Calculated properties

Formula & Symmetry & System & Method & Remark & Result \\
\hline
gallium nitride (GaN) & - & gallium–arsenic complex (Ga$_\text{i}$–As$_\text{N}$), in its lowest form at each charge & HSE06 & not checked against measurements & transition level above the valence band top at a hydrostatic volume change of -1.5% (+3/+1) 2.080 eV; transition level above the valence band top at a hydrostatic volume change of +1.5% (+3/+1) 1.958 eV; transition level above the valence band top at -2% biaxial strain in the (001) plane (+3/+1) 2.125 eV; transition level above the valence band top at +2% biaxial strain in the (001) plane (+3/+1) 1.774 eV; transition level above the valence band top at -1% strain under uniaxial stress along [100] in the most favourable orientation (+3/+1) 1.955 eV; transition level above the valence band top at +1% strain under uniaxial stress along [100] in the most favourable orientation (+3/+1) 1.942 eV \\
4H-silicon carbide & - & niobium atom occupying a silicon lattice site (Nb$_\text{Si}$), in its lowest form at each charge & HSE06 & not checked against measurements & transition level above the valence band top at a hydrostatic volume change of -1.5% (0/-1) 2.830 eV; transition level above the valence band top at a hydrostatic volume change of +1.5% (0/-1) 2.778 eV; transition level above the valence band top at -2% biaxial strain in the (001) plane (0/-1) 2.846 eV; transition level above the valence band top at +2% biaxial strain in the (001) plane (0/-1) 2.609 eV; transition level above the valence band top at -1% strain under uniaxial stress along [100] in the most favourable orientation (0/-1) 2.782 eV; transition level above the valence band top at +1% strain under uniaxial stress along [100] in the most favourable orientation (0/-1) 2.764 eV \\
aluminum nitride (AlN) & - & titanium–beryllium complex (Ti$_\text{Al}$–Be$_\text{Al}$), in its lowest form at each charge & HSE06 & not checked against measurements & transition level above the valence band top at a hydrostatic volume change of -1.5% (0/-1) 4.096 eV; transition level above the valence band top at a hydrostatic volume change of +1.5% (0/-1) 4.001 eV; transition level above the valence band top at -2% biaxial strain in the (001) plane (0/-1) 4.397 eV; transition level above the valence band top at +2% biaxial strain in the (001) plane (0/-1) 3.691 eV; transition level above the valence band top at -1% strain under uniaxial stress along [100] in the most favourable orientation (0/-1) 4.106 eV; transition level above the valence band top at +1% strain under uniaxial stress along [100] in the most favourable orientation (0/-1) 3.980 eV \\
α-alumina & - & yttrium–gallium complex (Y$_\text{Al}$–Ga$_\text{Al}$), in its lowest form at each charge & HSE06 & not checked against measurements & transition level above the valence band top at a hydrostatic volume change of -1.5% (0/-2) 7.509 eV; transition level above the valence band top at a hydrostatic volume change of +1.5% (0/-2) 7.174 eV; transition level above the valence band top at -2% biaxial strain in the (001) plane (0/-2) 7.606 eV; transition level above the valence band top at +2% biaxial strain in the (001) plane (0/-2) 6.824 eV; transition level above the valence band top at -1% strain under uniaxial stress along [100] in the most favourable orientation (0/-2) 7.387 eV; transition level above the valence band top at +1% strain under uniaxial stress along [100] in the most favourable orientation (0/-2) 7.250 eV \\
hafnium oxide (HfO$_2$) & Pca2$_1$ & titanium–silicon complex (Ti$_\text{Hf}$–Si$_\text{Hf}$), in its lowest form at each charge & HSE06 & the spin is unsure; the supercell may bias an open shell's anisotropy; its two charges lie on unlike sites or axes; not checked against measurements & transition level above the valence band top at a hydrostatic volume change of -1.5% (-1/-2) 5.279 eV; transition level above the valence band top at a hydrostatic volume change of +1.5% (-1/-2) 4.940 eV; transition level above the valence band top at -2% biaxial strain in the (001) plane (-1/-2) 5.297 eV; transition level above the valence band top at +2% biaxial strain in the (001) plane (-1/-2) 4.972 eV; transition level above the valence band top at -1% strain under uniaxial stress along [100] (-1/-2) 5.023 eV; transition level above the valence band top at +1% strain under uniaxial stress along [100] (-1/-2) 5.200 eV \\
germanium (Ge) & - & antimony–phosphorus complex (Sb$_\text{Ge}$–P$_\text{Ge}$), in its lowest form at each charge & HSE06 & the pair may not be bound & transition level above the valence band top at a hydrostatic volume change of -1.5% (+2/0) 0.381 eV; transition level above the valence band top at a hydrostatic volume change of +1.5% (+2/0) 0.395 eV; transition level above the valence band top at -2% biaxial strain in the (001) plane in the most favourable orientation (+2/0) 0.267 eV; transition level above the valence band top at +2% biaxial strain in the (001) plane in the most favourable orientation (+2/0) 0.214 eV; transition level above the valence band top at -1% strain under uniaxial stress along [110] in the most favourable orientation (+2/0) 0.302 eV; transition level above the valence band top at +1% strain under uniaxial stress along [110] in the most favourable orientation (+2/0) 0.332 eV \\
alpha-quartz SiO2 & P3221 & B on Si's site next to S on O's site, in its lowest form at each charge & HSE06 & the supercell may bias an open shell's anisotropy; not checked against measurements & transition level above the valence band top at a hydrostatic volume change of -1.5% (0/-1) 3.536 eV; transition level above the valence band top at a hydrostatic volume change of +1.5% (0/-1) 3.581 eV; transition level above the valence band top at -2% biaxial strain in the (001) plane (0/-1) 3.512 eV; transition level above the valence band top at +2% biaxial strain in the (001) plane (0/-1) 3.620 eV; transition level above the valence band top at -1% strain under uniaxial stress along [100] in the most favourable orientation (0/-1) 3.558 eV; transition level above the valence band top at +1% strain under uniaxial stress along [100] in the most favourable orientation (0/-1) 3.596 eV \\
β-gallium oxide & - & iridium atom occupying a gallium lattice site (Ir$_\text{Ga}$), in its lowest form at each charge & HSE06 & the supercell may bias an open shell's anisotropy; not checked against measurements & transition level above the valence band top at a hydrostatic volume change of -1.5% (+1/0) 2.329 eV; transition level above the valence band top at a hydrostatic volume change of +1.5% (+1/0) 2.298 eV; transition level above the valence band top at -2% biaxial strain in the (001) plane (+1/0) 2.365 eV; transition level above the valence band top at +2% biaxial strain in the (001) plane (+1/0) 2.166 eV; transition level above the valence band top at -1% strain under uniaxial stress along [100] (+1/0) 2.332 eV; transition level above the valence band top at +1% strain under uniaxial stress along [100] (+1/0) 2.294 eV \\
zircon-type ZrSiO$_4$ & - & phosphorus–lanthanum complex (P$_\text{Si}$–La$_\text{Zr}$), in its lowest form at each charge & HSE06 & the supercell may bias an open shell's anisotropy; not checked against measurements & transition level above the valence band top at a hydrostatic volume change of -1.5% (+1/0) 0.228 eV; transition level above the valence band top at a hydrostatic volume change of +1.5% (+1/0) 0.264 eV; transition level above the valence band top at -2% biaxial strain in the (001) plane (+1/0) 0.304 eV; transition level above the valence band top at +2% biaxial strain in the (001) plane (+1/0) 0.186 eV; transition level above the valence band top at -1% strain under uniaxial stress along [100] in the most favourable orientation (+1/0) 0.275 eV; transition level above the valence band top at +1% strain under uniaxial stress along [100] in the most favourable orientation (+1/0) 0.248 eV \\
c-boron arsenide & - & vacancy–beryllium complex (V$_\text{B}$–Be$_\text{B}$), in its lowest form at each charge & HSE06 & the spin is unsure; the pair may not be bound; not checked against measurements & transition level above the valence band top at a hydrostatic volume change of -1.5% (-1/-2) 1.054 eV; transition level above the valence band top at a hydrostatic volume change of +1.5% (-1/-2) 1.066 eV; transition level above the valence band top at -2% biaxial strain in the (001) plane in the most favourable orientation (-1/-2) 1.064 eV; transition level above the valence band top at +2% biaxial strain in the (001) plane in the most favourable orientation (-1/-2) 0.893 eV; transition level above the valence band top at -1% strain under uniaxial stress along [110] in the most favourable orientation (-1/-2) 0.957 eV; transition level above the valence band top at +1% strain under uniaxial stress along [110] in the most favourable orientation (-1/-2) 0.993 eV \\
zincblende zinc sulfide & - & hydrogen–silver complex (H$_\text{i}$–Ag$_\text{Zn}$), in its lowest form at each charge & HSE06 & not checked against measurements & transition level above the valence band top at a hydrostatic volume change of -1.5% (+1/0) 0.060 eV; transition level above the valence band top at a hydrostatic volume change of +1.5% (+1/0) 0.085 eV; transition level above the valence band top at -2% biaxial strain in the (001) plane in the most favourable orientation (+1/0) 0.045 eV; transition level above the valence band top at +2% biaxial strain in the (001) plane in the most favourable orientation (+1/0) 0.047 eV; transition level above the valence band top at -1% strain under uniaxial stress along [110] in the most favourable orientation (+1/0) 0.054 eV; transition level above the valence band top at +1% strain under uniaxial stress along [110] in the most favourable orientation (+1/0) 0.077 eV \\
indium phosphide (InP) & - & nitrogen–beryllium complex (N$_\text{P}$–Be$_\text{In}$), in its lowest form at each charge & HSE06 & the pair may not be bound & transition level above the valence band top at a hydrostatic volume change of -1.5% (+2/-1) 0.003 eV; transition level above the valence band top at a hydrostatic volume change of +1.5% (+2/-1) 0.295 eV; transition level above the valence band top at +2% biaxial strain in the (001) plane in the most favourable orientation (+2/-1) 0.231 eV; transition level above the valence band top at -1% strain under uniaxial stress along [110] in the most favourable orientation (+2/-1) 0.069 eV; transition level above the valence band top at +1% strain under uniaxial stress along [110] in the most favourable orientation (+2/-1) 0.170 eV \\